Calculated properties

Compound  System  Functional  Remark  Result
bilayer of BiTeI (Te-Bi-I from the bottom) in AbC BaC stacking  sites lettered from the bottom, anions in capitals  HSE06-D3(BJ) on r2SCAN+rVV10 geometries  not checked against measurements  electrostatic potential offset between vacuum plateaus (top minus bottom) -926.2 mV
parallel-stacked CdI2-type ZnBr2-on-SnS2 bilayer, AbC AbC  sites lettered from the bottom, anions in capitals, strained to a common lattice  rev-vdW-DF2  not checked against measurements  electrostatic potential offset between vacuum plateaus (top minus bottom) 137.1 mV; frequency of the shearing vibration between rigid layers 16.5 cm-1; wavenumber of the rigid-layer breathing mode 30.3 cm-1
HfSe2 with a parallel CdCl2 layer on top in AbC CaB stacking  sites lettered from the bottom, anions in capitals, strained to a common lattice  rev-vdW-DF2  not checked against measurements  electrostatic potential offset between vacuum plateaus (top minus bottom) 72.0 mV
parallel heterobilayer of MgCl2 on GaS with AbbA CaB stacking  sites lettered from the bottom, anions in capitals, strained to a common lattice  HSE06-D3(BJ) on r2SCAN+rVV10 geometries  not checked against measurements  electrostatic potential offset between vacuum plateaus (top minus bottom) 79.0 mV
a parallel bilayer of H-WTe2 on SnS2 in AbC AbA stacking  sites lettered from the bottom, anions in capitals, strained to a common lattice  HSE06-D3(BJ) on r2SCAN+rVV10 geometries  not checked against measurements; rough at this method's coarser settings  electrostatic potential offset between vacuum plateaus (top minus bottom) 53.5 mV
AbC CaB-stacked PtSSe on SnS2, with PtSSe ordered S-Pt-Se from the bottom  sites lettered from the bottom, anions in capitals, strained to a common lattice  rev-vdW-DF2  not checked against measurements  electrostatic potential offset between vacuum plateaus (top minus bottom) 642.7 mV
a bilayer of ZrSSe (Se-Zr-S from the bottom) on HfSe2 midway between AbC AbC and AbC BcA stacking  sites lettered from the bottom, anions in capitals, strained to a common lattice  HSE06-D3(BJ) on r2SCAN+rVV10 geometries  not checked against measurements  electrostatic potential offset between vacuum plateaus (top minus bottom) 45.0 mV
bilayer of ZrSSe (S-Zr-Se from the bottom) in AbC CaB stacking  sites lettered from the bottom, anions in capitals  optB86b-vdW  not checked against measurements  electrostatic potential offset between vacuum plateaus (top minus bottom) -97.0 mV
vdW bilayer of GaS with zero twist angle and AbbA BccB stacking  at -2% biaxial strain, sites lettered from the bottom, anions in capitals  HSE06-D3(BJ) on r2SCAN+rVV10 geometries  not checked against measurements  electrostatic potential offset between vacuum plateaus (top minus bottom) -9.5 mV
a bilayer of H-WSeTe (Se-W-Te from the bottom) in AbA CbC stacking  sites lettered from the bottom, anions in capitals  optB86b-vdW  not checked against measurements  electrostatic potential offset between vacuum plateaus (top minus bottom) 1220.2 mV; frequency of the shearing vibration between rigid layers 8.8 cm-1; wavenumber of the rigid-layer breathing mode 21.6 cm-1
bilayer of MoSiGeN4 (N-Ge-N-Mo-N-Si-N from the bottom) on MoSi2N4 in AbBcBbA AcCbCcA stacking  sites lettered from the bottom, anions in capitals, strained to a common lattice  HSE06-D3(BJ) on r2SCAN+rVV10 geometries  not checked against measurements  electrostatic potential offset between vacuum plateaus (top minus bottom) 586.7 mV
a bilayer of GaSe-type Ga2SSe (S-Ga-Ga-Se from the bottom) on HfS2 midway between AbC AccA and AbC BaaB stacking  sites lettered from the bottom, anions in capitals, strained to a common lattice  HSE06-D3(BJ) on r2SCAN+rVV10 geometries  not checked against measurements  electrostatic potential offset between vacuum plateaus (top minus bottom) 208.4 mV
antiparallel bilayer of H-WTe2 on GaS in AbbA AcA stacking  sites lettered from the bottom, anions in capitals, strained to a common lattice  HSE06-D3(BJ) on r2SCAN+rVV10 geometries  not checked against measurements  electrostatic potential offset between vacuum plateaus (top minus bottom) -22.8 mV
AbC CaB-stacked HfSSe on HfSe2, with HfSSe ordered Se-Hf-S from the bottom  sites lettered from the bottom, anions in capitals, strained to a common lattice  optB86b-vdW  not checked against measurements  electrostatic potential offset between vacuum plateaus (top minus bottom) 40.7 mV
PtSSe (Se-Pt-S from the bottom) on PtSe2 bilayer in AbC BcA stacking  sites lettered from the bottom, anions in capitals, strained to a common lattice  rev-vdW-DF2  not checked against measurements  electrostatic potential offset between vacuum plateaus (top minus bottom) -697.1 mV; frequency of the shearing vibration between rigid layers 12.3 cm-1; wavenumber of the rigid-layer breathing mode 26.8 cm-1
bilayer of GaSe-type GaInSe2 (Se-Ga-In-Se from the bottom) on ZrSe2 in AbC AbbA stacking  sites lettered from the bottom, anions in capitals, strained to a common lattice  optB86b-vdW  not checked against measurements  electrostatic potential offset between vacuum plateaus (top minus bottom) -210.6 mV; frequency of the shearing vibration between rigid layers 16.5 cm-1; wavenumber of the rigid-layer breathing mode 28.5 cm-1